Calculations on Zn substituting for Ir (next to 2 Ir, 2 Ni and 6 Si) in Ir2PtNiSi4 (space group Pm) (1 in 8) with LDA yield an average DOS within approximately ±0.4 eV of the Fermi level of 0.231 states/eV per atom.
Calculations on the Ti(i)^{0} defect in hexagonal ZrTiInC (space group No. 187) (32-atom supercell) with PBE yield an average DOS within approximately ±0.4 eV of the Fermi level of 0.474 states/eV per atom.
With PBE, we obtain for orthorhombic HfTaSi (space group No. 69) an average DOS within approximately ±0.4 eV of the Fermi level of 0.531 states/eV per atom.
Calculations on the O(N) defect (next to 5 Ti and 1 Zr) in orthorhombic ZrTi3N4 (space group No. 65) (1 out of 16) with rSCAN yield an average DOS within approximately ±0.4 eV of the Fermi level of 0.412 states/eV per atom.
Calculations on orthorhombic Hf2TiCN2 (space group No. 44) with PBE yield an average DOS within approximately ±0.4 eV of the Fermi level of 0.308 states/eV per atom.
Calculations on the V(Al)^{0} defect (site 2 of 4) in monoclinic Ta2NbAl9 (space group No. 12) (24-atom supercell) with LDA yield an average DOS within approximately ±0.4 eV of the Fermi level of 0.374 states/eV per atom.
Calculations on the Au(Cu) defect (5-fold site) in tetragonal SrCu2Sb2 (space group No. 129) (25% Au-doped) with LDA yield an average DOS within approximately ±0.4 eV of the Fermi level of 0.273 states/eV per atom.
Calculations on a neutral P vacancy in BaRu2P2 (space group I4/mmm) (25-atom cell) with PBEsol yield an average DOS within approximately ±0.4 eV of the Fermi level of 0.551 states/eV per atom.